DFT results

Crystal & Symmetry & Method & Result & measured \\
\hline
FrRaBiThO6 & P42/mmc & HSE06 & calculated E_g (direct) 2.98 eV & - \\
CdCl2-type CdBr₂ & - & HSE06+D3 & calculated E_g (direct) 4.25 eV; mass per unit volume 5.30 g/cm³ & band gap = 4.5 eV, density = 5.19 g/cm³ (298 K) \\
TaAsO₄ & Cc, no. 9 & HSE06 & calculated E_g (direct) 4.15 eV & - \\
CaThTe₂ & R3m, no. 160 & HSEsol & calculated E_g (direct) 0.68 eV; mass per unit volume 7.17 g/cm³; energy above the lowest-energy combination of other phases 74 meV atom⁻¹ & - \\